Calculated properties

The reaction O-H* + MoF6 → O-MoF5* + HF at a full inhibitor layer of ethanol (bound by EtOH + OH* → C2H5O* + H2O; 5.4 per nm²), less one molecule per cell, on amorphous Al2O3 film surface with an areal OH density of 7.2/nm² (A = 1.11 nm², P = 10 Pa) was studied in transition-state theory on optB88-vdW//r2SCAN+rVV10 (remark: not checked against measurements; one patch of a glass that a learned potential made; the slab has a lower form; with estimated vibrations), where its log10 of the site-normalized net reaction rate in s⁻¹ at 250 °C, with competing channels neglected equals -5.7, its log10 of the site-normalized net reaction rate in s⁻¹ at 400 °C, with competing channels neglected equals -4.7 and its log10 of the site-normalized net reaction rate in s⁻¹ at 550 °C, with competing channels neglected equals -4.1.

Within transition-state theory on r2SCAN+rVV10, the reaction [C4H7O]* + RuCp2 → C5H5* + [C4H7O]Ru(C5H5)* (RuCp2 = bis(cyclopentadienyl)ruthenium) at a full inhibitor layer of butanal (bound by butanal → C4H7O* + ½ H2; 5.6 per nm²), less one molecule per cell, on clean TiN (100) facet (A = 1.78 nm², P = 10 Pa) (remark: not checked against measurements; from a constrained structure, not a true saddle; the constraint may raise the top; the product can fall back, so it assumes a further step that takes 1 s; with estimated vibrations) is found to have a log10 of the site-normalized net reaction rate in s⁻¹ at 150 °C, with competing channels neglected of -33.4, a log10 of the site-normalized net reaction rate in s⁻¹ at 250 °C, with competing channels neglected of -27.0 and a log10 of the site-normalized net reaction rate in s⁻¹ at 350 °C, with competing channels neglected of -23.9.

Within transition-state theory on HSE06-D3(BJ)//r2SCAN+rVV10, the reaction N-H* + Hf(NMe2)4 → N-Hf(NMe2)3* + HNMe2 (Hf(NMe2)4 = tetrakis(dimethylamido)hafnium) at a full inhibitor layer of acetic acid (bound by AcOH + NH2* → C2H3O2* + NH3; 4.3 per nm²), less one molecule per cell, on amorphous Si3N4 with 4.3×10¹⁴ cm⁻² NH2 and 4.3×10¹⁴ cm⁻² NH (A = 1.16 nm², P = 10 Pa) (remark: not checked against measurements; its edge-sharing tetrahedra may be unusually reactive; one patch of a glass that a learned potential made; the slab has a lower form; with estimated vibrations) is found to have a log10 of the site-normalized net reaction rate in s⁻¹ at 150 °C, with competing channels neglected of -7.7, a log10 of the site-normalized net reaction rate in s⁻¹ at 250 °C, with competing channels neglected of -7.2 and a log10 of the site-normalized net reaction rate in s⁻¹ at 350 °C, with competing channels neglected of -6.8.

Within transition-state theory on HSE06-D3(BJ)//r2SCAN+rVV10, the reaction O-[C3H9Si]* + Ru(EtCp)(dmpd) → O-Ru(EtCp)* + [C3H9Si]dmpd (Ru(EtCp)(dmpd) = (2,4-dimethylpentadienyl)(ethylcyclopentadienyl)ruthenium) at a full inhibitor layer of (dimethylamino)trimethylsilane (bound by SiMe3(NMe2) + H* → SiC3H9* + C2H7N; 2.8 per nm²), less one molecule per cell, on amorphous SiO2 with 4.1 OH per nm² (1.45 nm² cell, gas at 10 Pa) (remark: not checked against measurements; a higher saddle may lie on the way; from a constrained structure, not a true saddle; one patch of a glass that a learned potential made; the separated products may be too high; the slab has a lower form; with estimated vibrations) is found to have a log10 of the site-normalized net reaction rate in s⁻¹ at 150 °C, with competing channels neglected of -32.4, a log10 of the site-normalized net reaction rate in s⁻¹ at 250 °C, with competing channels neglected of -25.7 and a log10 of the site-normalized net reaction rate in s⁻¹ at 350 °C, with competing channels neglected of -21.2.

Within transition-state theory on ωB97M-V//r2SCAN+rVV10, the reaction [I]* + HfCl4 → Cl* + [I]HfCl3* at a full inhibitor layer of iodoethane (bound by EtI → C2H5* + I*; 1.7 per nm²), less one molecule per cell, on amorphous HfO2 with 6.7 OH per nm² (1.19 nm² cell, gas at 10 Pa) (remark: not checked against measurements; in the adsorbed product the ligand only bridges to the surface; one patch of a glass that a learned potential made; the product can fall back, so it assumes a further step that takes 1 s; with estimated vibrations) is found to have a log10 of the site-normalized net reaction rate in s⁻¹ at 150 °C, with competing channels neglected of -13.8, a log10 of the site-normalized net reaction rate in s⁻¹ at 250 °C, with competing channels neglected of -8.7 and a log10 of the site-normalized net reaction rate in s⁻¹ at 350 °C, with competing channels neglected of -5.3.

The reaction [C2F3O2]* + Ru(EtCp)2 → EtCp* + [C2F3O2]Ru(EtCp)* (Ru(EtCp)2 = bis(ethylcyclopentadienyl)ruthenium) at a full inhibitor layer of CF3COOH (bound by CF3COOH → C2O2F3* + ½ H2; 6.3 per nm²), less one molecule per cell, on bare Ru(0001) surface (A = 1.57 nm², P = 10 Pa) was studied in transition-state theory on optB88-vdW//r2SCAN+rVV10 (remark: not checked against measurements; from a constrained structure, not a true saddle; the final products' energy is unknown; with estimated vibrations), where its log10 of the site-normalized net reaction rate in s⁻¹ at 150 °C, with competing channels neglected equals -55.0, its log10 of the site-normalized net reaction rate in s⁻¹ at 250 °C, with competing channels neglected equals -44.7 and its log10 of the site-normalized net reaction rate in s⁻¹ at 350 °C, with competing channels neglected equals -37.8.

Within transition-state theory on rev-vdW-DF2//r2SCAN+rVV10, the reaction [C8H17S]* + MoCl5 → Cl* + [C8H17S]MoCl4* at a full inhibitor layer of 1-octanethiol (bound by OctSH → C8H17S* + ½ H2; 5.9 per nm²) on bare Mo(110) surface (A = 1.54 nm², P = 10 Pa) (remark: not checked against measurements; from a constrained structure, not a true saddle; its electronic state is in doubt; the adsorbed precursor is ionized, so this holds only at about one per cell; the top may be a constrained point on the way into the layer; with estimated vibrations) is found to have a log10 of the site-normalized net reaction rate in s⁻¹ at 250 °C, with competing channels neglected of -23.0, a log10 of the site-normalized net reaction rate in s⁻¹ at 400 °C, with competing channels neglected of -18.0 and a log10 of the site-normalized net reaction rate in s⁻¹ at 550 °C, with competing channels neglected of -14.8.

The reaction N-H* + Hf(OiPr)4 → N-Hf(OiPr)3* + iPrOH (Hf(OiPr)4 = tetraisopropoxohafnium) on NH2/NH3-terminated AlN(0001), with NH2 on 3/4 and NH3 on 1/4 of the topmost Al atoms (A = 1.00 nm², P = 10 Pa) was studied in transition-state theory on optB88-vdW//r2SCAN+rVV10 (remark: r2SCAN+rVV10 missed its lab check on sticking probabilities; a lower path may exist; crowded by its periodic images; the polar slab has an unscreened field), where its log10 of the site-normalized net reaction rate in s⁻¹ at 150 °C, with competing channels neglected equals 0.3, its log10 of the site-normalized net reaction rate in s⁻¹ at 250 °C, with competing channels neglected equals 0.3, its log10 of the site-normalized net reaction rate in s⁻¹ at 350 °C, with competing channels neglected equals -0.6 and its log10 of the site-normalized net reaction rate in s⁻¹ at 450 °C, with competing channels neglected equals -1.3.

Within transition-state theory on rev-vdW-DF2//r2SCAN+rVV10, the reaction [CHO2]* + Hf(NMe2)4 → NMe2* + [CHO2]Hf(NMe2)3* (Hf(NMe2)4 = tetrakis(dimethylamido)hafnium) at a full inhibitor layer of HCOOH (bound by HCOOH → CHO2* + ½ H2; 7.4 per nm²), less one molecule per cell, on bare W(110) surface (A = 1.48 nm², P = 10 Pa) (remark: not checked against measurements; an unconfirmed saddle; the product can fall back, so it assumes a further step that takes 1 s; with estimated vibrations) is found to have a log10 of the site-normalized net reaction rate in s⁻¹ at 150 °C, with competing channels neglected of -21.6, a log10 of the site-normalized net reaction rate in s⁻¹ at 250 °C, with competing channels neglected of -18.8 and a log10 of the site-normalized net reaction rate in s⁻¹ at 350 °C, with competing channels neglected of -17.6.

Within transition-state theory on optB88-vdW//r2SCAN+rVV10, the reaction HfCp2Cl2 → Hf(C5H5)Cl2* + C5H5* (HfCp2Cl2 = dichlorobis(cyclopentadienyl)hafnium) on bare Cu(111) surface (A = 0.88 nm², P = 10 Pa) (remark: r2SCAN+rVV10 missed its lab check on sticking probabilities; a higher saddle may lie on the way; crowded by its periodic images; the product can fall back, so it assumes a further step that takes 1 s; the saddle covers only part of the step) is found to have a log10 of the site-normalized net reaction rate in s⁻¹ at 150 °C, with competing channels neglected of -5.1, a log10 of the site-normalized net reaction rate in s⁻¹ at 250 °C, with competing channels neglected of -6.6, a log10 of the site-normalized net reaction rate in s⁻¹ at 350 °C, with competing channels neglected of -7.7 and a log10 of the site-normalized net reaction rate in s⁻¹ at 450 °C, with competing channels neglected of -8.4.

The reaction [C2H3O2]* + MoCl5 → Cl* + [C2H3O2]MoCl4* at a full inhibitor layer of acetic acid (bound by AcOH + OH* → C2H3O2* + H2O; 5.6 per nm²), less one molecule per cell, on Cu2O(100) with a bridging OH density of 5.6 nm⁻², as a model of the native oxide on Cu (A = 1.43 nm², P = 10 Pa) was studied in transition-state theory on rev-vdW-DF2//r2SCAN+rVV10 (remark: not checked against measurements; from a constrained structure, not a true saddle; in the adsorbed product the ligand only bridges to the surface; the constraint may raise the top; the product can fall back, so it assumes a further step that takes 1 s; with estimated vibrations), where its log10 of the site-normalized net reaction rate in s⁻¹ at 250 °C, with competing channels neglected equals -4.1, its log10 of the site-normalized net reaction rate in s⁻¹ at 400 °C, with competing channels neglected equals -6.3 and its log10 of the site-normalized net reaction rate in s⁻¹ at 550 °C, with competing channels neglected equals -7.6.

Within transition-state theory on r2SCAN+rVV10, the reaction PH2(tBu) → PH2* + tBu* (opening one of the surface's Si-Si bonds; PH2(tBu) = (tert-butyl)phosphine) on H-passivated Si(100)-2×1 with each dimer atom bonded to one H (A = 1.18 nm², P = 10 Pa) (remark: this method missed its lab check on sticking probabilities; with estimated vibrations) is found to have a log10 of the site-normalized net reaction rate in s⁻¹ at 150 °C, with competing channels neglected of -22.0, a log10 of the site-normalized net reaction rate in s⁻¹ at 250 °C, with competing channels neglected of -17.8, a log10 of the site-normalized net reaction rate in s⁻¹ at 350 °C, with competing channels neglected of -14.9 and a log10 of the site-normalized net reaction rate in s⁻¹ at 450 °C, with competing channels neglected of -12.9.

Within transition-state theory on optB88-vdW//r2SCAN+rVV10, the reaction O-H* + Ru(tmm)(CO)3 → O-Ru(CO)3(tmm·H)* (Ru(tmm)(CO)3 = tricarbonyl(trimethylenemethane)ruthenium) at a full inhibitor layer of (dimethylamino)trimethylsilane (bound by SiMe3(NMe2) + H* → SiC3H9* + C2H7N; 3.4 per nm²), less one molecule per cell, on amorphous TiO2 film surface with an areal OH density of 4.1/nm² (A = 1.46 nm², P = 10 Pa) (remark: not checked against measurements; one patch of a glass that a learned potential made; the product can fall back, so it assumes a further step that takes 1 s; with estimated vibrations) is found to have a log10 of the site-normalized net reaction rate in s⁻¹ at 150 °C, with competing channels neglected of -2.9, a log10 of the site-normalized net reaction rate in s⁻¹ at 250 °C, with competing channels neglected of -5.0 and a log10 of the site-normalized net reaction rate in s⁻¹ at 350 °C, with competing channels neglected of -6.4.